r2SCAN+rVV10 run on In2 Mn1 Se6 Zr2 (C2/m, monoclinic) finished: minimum manganese–selenium bond distance d_min = 2.70 Å, minimum zirconium–selenium bond distance d_min = 2.70 Å, minimum indium–selenium bond distance d_min = 3.12 Å
r2SCAN+rVV10 run on I4 Na1 Pt1 (C2/m, monoclinic) finished: minimum platinum–iodine bond distance d_min = 2.67 Å, minimum sodium–iodine bond distance d_min = 3.14 Å